First-principles data

Compound; Symmetry; System; Method; Result
W3Ge2Si4; Fmm2; +1.6% biaxial strain in (010), no Poisson relaxation; PET-MAD-S 1.6 (machine-learned potential); "energy difference ΔE with respect to the unstrained lattice 10.77 meV/atom; average in-plane stress (σ_xx + σ_yy)/2 (tensile > 0) 7.558 GPa"
In4ScYAs5N; P3m1; -; PBEsol; calculated band gap E_g 0.00 eV
Sb2S3; -; free-standing 2D crystal, biaxial strain ε_∥ = +1.5%; optB88-vdW; average electron effective mass 0.22 m₀
Fe2CoPtNi4; Pmmm; +0.75% shear, axes [100] and [010]; EAM (force field); "energy difference ΔE with respect to the unstrained lattice 0.204 meV/atom; shear stress 0.764 GPa"